{"formula": "Zr2AlSiGe", "sg": "Imm2", "xc": "r²SCAN", "remark": "without LO-TO splitting", "top zone-centre optical mode [cm⁻¹]": 414}
{"formula": "PtPdAgGa", "sg": "No. 99", "xc": "PET-OMat-S (machine-learned potential)", "remark": "without LO-TO splitting", "top zone-centre optical mode [cm⁻¹]": 215}
{"formula": "Ta3NbCo2", "sg": "No. 42", "xc": "PBEsol", "remark": "without LO-TO splitting", "top zone-centre optical mode [cm⁻¹]": 330}
{"formula": "SrCu3Ga", "sg": "I4mm", "xc": "r²SCAN", "remark": "without LO-TO splitting", "top zone-centre optical mode [cm⁻¹]": 209}